DFT results

an isolated slab with 6 metal-atom layers built from bulk ferroelectric Pca21 Hf₀.₅Zr₀.₅O₂ in the (010) orientation (polar axis c, Hf and Zr in alternate planes, 2×1 cell, bare, doped with 2 N for O and 1 O vacancy per 53 Å² cell, dopants in the middle layers) was studied in r²SCAN+rVV10 (remark: not checked against measurements; the doped film is only metastable), where its mean cation CN of N equals 4, its average bond length d_avg at the N site equals 2.140 angstrom, its mean N Bader charge equals -1.65 e, its minimum N–N separation equals 3.55 angstrom, its nearest oxygen vacancy–nitrogen distance equals 3.91 angstrom and its bond-vector change averaged over bonds far from the dopants equals 0.10 angstrom.